Calculated properties

Formula, Symmetry, Functional, Shear modulus μ [GPa], Tensile modulus [GPa]
ZrNb3C4, Pm-3m, r2SCAN, 207, 502